Simulation summary

Calculations on the etch step (*Ge)2GeF2 + H2O(g) → (*Ge)GeF2(OH) + *GeH (H2O breaking the Ge-Ge back bond; once the site has reacted with 1 HF) on H-terminated Ge(100)-(2×1) (one H per dimer atom) (1.28 nm² supercell) with r2SCAN+rVV10 yield a Ge-O distance at the transition state (a bond that the reaction forms) of 1.89 Å, a Ge-H distance at the transition state (a bond that the reaction forms) of 1.85 Å, a O-H distance at the transition state (a bond that the reaction breaks) of 1.18 Å, a Ge-Ge distance at the transition state (a bond that the reaction breaks) of 3.73 Å and a lower bound on the transition state's imaginary frequency of 567 cm-1.

Calculations on the etch step (*Ge)2(*SiH)GeH + H2O(g) → (*Ge)(*SiH)GeH(OH) + *GeH (H2O breaking the Ge-Ge back bond) on Si0.5Ge0.5(100)(2×1) with one H per dimer atom (surface unit cell of 1.22 nm²) with r2SCAN+rVV10 (remark: one random arrangement of the alloy) yield a Ge-O distance at the transition state (a bond that the reaction forms) of 1.93 Å, a Ge-H distance at the transition state (a bond that the reaction forms) of 1.84 Å, a O-H distance at the transition state (a bond that the reaction breaks) of 1.18 Å, a Ge-Ge distance at the transition state (a bond that the reaction breaks) of 3.48 Å and a lower bound on the transition state's imaginary frequency of 654 cm-1.

With r2SCAN+rVV10, we obtain for the reaction Ge2H6 → GeH2(GeH3)* + H* (opening one of the surface's Si-O bonds) on amorphous SiO2 after drying, with exposed, strained Si and a free OH coverage of 1.4 per nm² (1.45 nm² surface unit cell) (remark: one patch of a glass that a learned potential made; the slab has a lower form) a Ge-O distance at the transition state (a bond that the reaction forms) of 2.17 Å, a H-Si distance at the transition state (a bond that the reaction forms) of 1.53 Å, a Ge-H distance at the transition state (a bond that the reaction breaks) of 1.87 Å, a O-Si distance at the transition state (a bond that the reaction breaks) of 1.95 Å, a lower bound on the transition state's imaginary frequency of 203 cm-1 and a zero-point correction to the transition-state energy (relative to the separated reactants) of 0.07 eV.